[ωB97M-V/C-PCM//B3LYP-D4] aqueous oxidation of the Si-Si bond of SiH3-SiH3 (a cluster model of silicon) by H2O2 with H3O⁺, one-step oxidation by 1 molar preassociated etchant with 3 added explicit waters (remark: this method missed its lab check; the change with temperature is unreliable): log10 of the Eyring rate per bond in s⁻¹ (80 °C, 1 mol/L of preassociated etchant) = -7.2
[LC-ωPBE-D3(BJ)/SMD//B3LYP-D4] aqueous cleavage of the Si-Si bond of SiH-Si across the dimer of a nine-atom cage cut from Si(100) and capped with H (a cluster model of silicon) by HF, explicit solvation by 3 extra waters, 1 molar etchant, direct channel, not via an adduct (remark: this method missed its lab check; the change with temperature is unreliable; rough, as its top isn't a saddle): log10 of the Eyring rate per bond in s⁻¹ (80 °C, 1 mol/L of etchant) = -5.7
[LC-ωPBE-D3(BJ)/SMD//B3LYP-D4] the aqueous oxidation of the Ge-H bond of GeH2(GeH3)-H (a cluster model of germanium) by HO2⁻, 3 further explicit waters, etchant at 1 mol/L, one-step oxidation (remark: this method missed its lab check; the change with temperature is unreliable; B3LYP-D4 and ωB97M-V disagree, so the saddle may be misplaced; ωB97M-V's barriers for Ge and SiGe are far above those from measured etch rates): log10 of the Eyring rate per bond in s⁻¹ (80 °C, 1 mol/L of etchant) = -12.5
[LC-ωPBE-D3(BJ)/SMD//B3LYP-D4] aqueous-phase scission of the germanium–tin bond in GeH₂(OH)-SnH₃ (a molecular model for GeSn) by the HF₂⁻ ion, explicit solvation by 3 extra waters, 1 molar etchant, direct channel, not via an adduct (remark: this method missed its lab check; the change with temperature is unreliable): log10 of the Eyring rate per bond in s⁻¹ (80 °C, 1 mol/L of etchant) = -6.5
[LC-ωPBE-D3(BJ)/SMD//B3LYP-D4] the aqueous cleavage of the Si-N bond of Si(CH3)3-NHSiH3 (a cluster model of SiCN) by acid hydrolysis with H3O⁺, 3 further explicit waters, etchant at 1 mol/L, associative path (remark: this method missed its lab check; the change with temperature is unreliable; ωB97M-V's Si-N barriers are far below those from measured etch rates): log10 of the Eyring rate per bond in s⁻¹ (80 °C, 1 mol/L of etchant) = 5.9, log10 of the Eyring rate per bond in s⁻¹ (160 °C, 1 mol/L of etchant) = 5.6
[LC-ωPBE-D3(BJ)/SMD//B3LYP-D4] the aqueous cleavage of the In-N bond of In(OH)2(H2O)-NH2 (a cluster model of InN) by HBr, 3 further explicit waters, etchant at 1 mol/L, its parts already together, a path on which the metal first binds the new group (remark: this method missed its lab check; the change with temperature is unreliable; the metal has fewer neighbors than in many solids, so may react far more easily than its film; the metal may hold too few waters; ωB97M-V's barriers on metals are below measured ones): log10 of the Eyring rate per bond in s⁻¹ (80 °C, 1 mol/L of preassociated etchant) = 6.3
[LC-ωPBE-D3(BJ)/SMD//B3LYP-D4] the aqueous cleavage of the In-Sb bond of In(OH)2(H2O)-SbH2 (a cluster model of InSb) by water, 3 further explicit waters, in pure water, hydrolysis (remark: this method missed its lab check; the change with temperature is unreliable; the metal has fewer neighbors than in many solids, so may react far more easily than its film; the metal may hold too few waters; ωB97M-V's barriers on metals are below measured ones): log10 of the Eyring rate per bond in s⁻¹ (80 °C, in pure water) = -4.2, log10 of the Eyring rate per bond in s⁻¹ (160 °C, in pure water) = -2.8
[r2SCAN-D4/SMD//B3LYP-D4] oxidation of the Ge–H bond in the SiGe cluster model GeH(SiH₃)(OH)–H by HO₂⁻ in water, reactants plus 3 explicit H2O, etchant conc. 1 M, multistep oxidative route (remark: this method missed its lab check; the change with temperature is unreliable; ωB97M-V's barriers for Ge and SiGe are far above those from measured etch rates): log10 of the Eyring rate per bond in s⁻¹ (80 °C, 1 mol/L of etchant) = 1.4
[DLPNO-CCSD(T)/CBS//B3LYP-D4 plus ωB97M-V/SMD solvation] aqueous Si–Si hydrolysis of the silicon model cluster Si(OH)₃–SiH₃, no further explicit waters, etchant at 1 mol/L, direct path with no adduct (remark: this method missed its lab check; the change with temperature is unreliable): log10 of the Eyring rate per bond in s⁻¹ (80 °C, in pure water) = -11.5, log10 of the Eyring rate per bond in s⁻¹ (160 °C, in pure water) = -7.7
[LC-ωPBE-D3(BJ)/SMD//B3LYP-D4] SiO₂ etching by aqueous HF₂⁻ plus NH₄⁺ (cluster Si(OH)F₂-OSi(OH)₃, Si-O bond broken), 3 extra explicit H2O, [preassociated etchant] = 1 M, associative mechanism (remark: this method missed its lab check; the change with temperature is unreliable): log10 of the Eyring rate per bond in s⁻¹ (80 °C, 1 mol/L of preassociated etchant) = 6.0
[PBE0-D3(BJ)/SMD//B3LYP-D4] Ga-O bond scission by aqueous HF₂⁻ in Ga(OH)₂(H₂O)-OSi(OH)₃ (a model cluster for Ga silicate), 3 additional explicit H₂O, etchant at 1 mol L⁻¹, path starting with binding of the new group at the metal center (remark: this method missed its lab check; the change with temperature is unreliable; the metal has fewer neighbors than in many solids, so may react far more easily than its film; the metal may hold too few waters; ωB97M-V's barriers on metals are below measured ones; forms with a further bridge, which can be much lower, were left out): log10 of the Eyring rate per bond in s⁻¹ (80 °C, 1 mol/L of etchant) = 7.3
[r2SCAN-D4/SMD//B3LYP-D4] Ge-Si bond-breaking step in wet etching of SiGe (modeled by the Ge(GeH₃)₂(OH)-SiH₃ cluster) by liquid water, +3 explicit H2O, pure H2O, direct, no adduct (remark: this method missed its lab check; the change with temperature is unreliable; ωB97M-V's barriers for Ge and SiGe are far above those from measured etch rates): log10 of the Eyring rate per bond in s⁻¹ (80 °C, in pure water) = -12.5, log10 of the Eyring rate per bond in s⁻¹ (160 °C, in pure water) = -9.4
[PBE0-D3(BJ)/SMD//B3LYP-D4] Si–N bond scission by N(CH₃)₄⁺/OH⁻ in water for the Si(OH)₃-N(SiH₃)₂ cluster model of silicon nitride, 3 extra explicit H2O, [preassociated etchant] = 1 M, associative mechanism (remark: this method missed its lab check; the change with temperature is unreliable; ωB97M-V's Si-N barriers are far below those from measured etch rates): log10 of the Eyring rate per bond in s⁻¹ (80 °C, 1 mol/L of preassociated etchant) = 2.5
[ωB97M-V/C-PCM//B3LYP-D4] aqueous-phase scission of the tungsten–oxygen bond in WO₂(OH)-OWO₂OH (a molecular model for WO₃) by the OH⁻ ion, extra explicit H2O: 4, etchant: 1 mol/L, reaction type: hydrolysis (remark: this method missed its lab check; the change with temperature is unreliable; the metal has fewer neighbors than in many solids, so may react far more easily than its film; the metal may hold too few waters; ωB97M-V's barriers on metals are below measured ones; forms with a further bridge, which can be much lower, were left out): log10 of the Eyring rate per bond in s⁻¹ (80 °C, 1 mol/L of etchant) = 3.8
[DLPNO-CCSD(T)/CBS//B3LYP-D4 plus ωB97M-V/SMD solvation] Si–O scission by OH⁻(aq) at the Si(OH)₂-O linkage of the ring cluster Si(OH)₂O(SiH₂O) representing strained SiO₂, 3 additional explicit water molecules, 1 M etchant, associative mechanism (remark: this method missed its lab check; the change with temperature is unreliable): log10 of the Eyring rate per bond in s⁻¹ (80 °C, 1 mol/L of etchant) = 5.7
[ωB97M-V/C-PCM//B3LYP-D4] the aqueous cleavage of the Si-C bond of SiF3-CH3 (a cluster model of a low-k organosilicate) by F⁻, 1 further explicit water, etchant at 1 mol/L, associative path (remark: this method missed its lab check; the change with temperature is unreliable; with so few waters the separated reactants lie too high, so the etchant seems too reactive): log10 of the Eyring rate per bond in s⁻¹ (80 °C, 1 mol/L of etchant) = -6.6
[ωB97M-V/C-PCM//B3LYP-D4] aqueous-phase scission of the silicon–oxygen bond in Si(OH)₂F-OSi(OH)₃ (a molecular model for SiO₂) by the OH⁻ ion, 1 further explicit water, etchant at 1 mol/L, associative path (remark: this method missed its lab check; the change with temperature is unreliable; with so few waters the separated reactants lie too high, so the etchant seems too reactive): log10 of the Eyring rate per bond in s⁻¹ (80 °C, 1 mol/L of etchant) = 6.5
[r2SCAN-D4/SMD//B3LYP-D4] the aqueous cleavage of the Mo-O bond of MoO2(OH)-OMoO2OH (a cluster model of MoO3) by NH3, 3 further explicit waters, etchant at 1 mol/L, a path on which the metal first binds the new group (remark: this method missed its lab check; the change with temperature is unreliable; the metal has fewer neighbors than in many solids, so may react far more easily than its film; the metal may hold too few waters; ωB97M-V's barriers on metals are below measured ones; forms with a further bridge, which can be much lower, were left out): log10 of the Eyring rate per bond in s⁻¹ (80 °C, 1 mol/L of etchant) = 1.8
[ωB97M-V/C-PCM//B3LYP-D4] the aqueous cleavage of the Ge-O bond of Ge(OH)3-OSiH3 (a cluster model of SiGe's oxide) by NH3, 3 further explicit waters, etchant at 1 mol/L, associative path (remark: this method missed its lab check; the change with temperature is unreliable): log10 of the Eyring rate per bond in s⁻¹ (80 °C, 1 mol/L of etchant) = 1.4
[DLPNO-CCSD(T)/CBS//B3LYP-D4 plus ωB97M-V/SMD solvation] hydrolytic cleavage of the Si–Cl bond in SiCl₃-Cl in liquid water, associative mechanism, in pure water, 3 extra water molecules treated explicitly (remark: this method missed its lab check; the change with temperature is unreliable): log10 of the Eyring rate per bond in s⁻¹ (80 °C, in pure water) = 4.1, log10 of the Eyring rate per bond in s⁻¹ (160 °C, in pure water) = 4.4
[LC-ωPBE-D3(BJ)/SMD//B3LYP-D4] the aqueous cleavage of the Si-O bond of Si(SiH3)3-OH (a cluster model of silicon) by HF, 3 further explicit waters, etchant at 1 mol/L, associative path (remark: this method missed its lab check; the change with temperature is unreliable): log10 of the Eyring rate per bond in s⁻¹ (80 °C, 1 mol/L of etchant) = 0.8
[PBE0-D3(BJ)/SMD//B3LYP-D4] aqueous cleavage of the Si-O bond of Si(OH)-O at a corner of the cage Si4O6, whose other corners bear H (a cluster model of SiO2) by HF, 3 additional explicit water molecules, 1 M etchant, associative mechanism (remark: this method missed its lab check; the change with temperature is unreliable): log10 of the Eyring rate per bond in s⁻¹ (80 °C, 1 mol/L of etchant) = 4.8
[ωB97M-V/C-PCM//B3LYP-D4] aqueous-phase oxidation of Ga(OH)₂(H₂O)-AsH₂ (a model cluster for GaAs) with Br₂ at the Ga-As bond, reactants plus 3 explicit H2O, etchant conc. 1 M, multistep oxidative route (remark: this method missed its lab check; the change with temperature is unreliable; rough, as its top isn't a saddle; the metal has fewer neighbors than in many solids, so may react far more easily than its film; the metal may hold too few waters; ωB97M-V's barriers on metals are below measured ones): log10 of the Eyring rate per bond in s⁻¹ (80 °C, 1 mol/L of etchant) = 10.4
[LC-ωPBE-D3(BJ)/SMD//B3LYP-D4] aqueous cleavage of the Si-H bond of Si-H at a corner of a ten-atom cage cut from silicon and capped with H, as on a (111) face (a cluster model of silicon) by water, associative mechanism, in pure water, 3 extra water molecules treated explicitly (remark: this method missed its lab check; the change with temperature is unreliable): log10 of the Eyring rate per bond in s⁻¹ (80 °C, in pure water) = -11.1, log10 of the Eyring rate per bond in s⁻¹ (160 °C, in pure water) = -8.3